First-principles data

At the PBEsol on HSE06 geometries level, an As–Ge defect pair (As<sub>Si</sub>–Ge<sub>Si</sub>) in alpha-quartz SiO<sub>2</sub> (P3<sub>2</sub>21) (charge 0, spin 1/2, about C1 symmetry, nucleus: Si with 4 O at 1.61 to 1.62 Å, 3.18 Å from the atom with the most spin) (remark: this charge is never the stable one) shows a Voronoi spin population of the atom of 0.006 electrons.

According to DD-PBE0 on HSE06 geometries, a substitutional Os impurity at the Ga site (Os<sub>Ga</sub>) in monoclinic InGaZnO<sub>4</sub> (P2/m) (Ga and Zn ordered in rows, charge +2, spin 1/2, about Cs symmetry, nucleus: In with 6 O at 2.13 to 2.26 Å, 3.68 Å from the atom with the most spin, mean of 2 alike) has a Voronoi spin population of the atom of 0.003 electrons.

At the HSE06 level, Al on Hf's site in HfZrO4 (Pc) (polar orthorhombic phase, Hf and Zr in alternate (001) planes, charge +1, spin 1, about C1 symmetry, nucleus: Hf with 7 O at 2.02 to 2.23 Å, 3.73 Å from the atom with the most spin) (remark: a lower, rearranged state exists) shows a Voronoi spin population of the atom of -0.018 electrons, a N<sub>s</sub>↑ − N<sub>s</sub>↓ in the atom's PAW sphere of -0.001 electrons, a l = 1 component of the spin population in the atom's PAW sphere of -0.001 electrons and a d contribution to the site's PAW-sphere spin magnetisation of -0.017 electrons.

At the PBEsol on HSE06 geometries level, a substitutional Y impurity at the Si site (Y<sub>Si</sub>) in β-Si<sub>3</sub>N<sub>4</sub> (P6<sub>3</sub>/m) (charge +1, spin 1, about Cs symmetry, nucleus: Si with 4 N at 1.69 to 1.78 Å, 1.78 Å from the atom with the most spin) shows a Voronoi spin population of the atom of 0.002 electrons.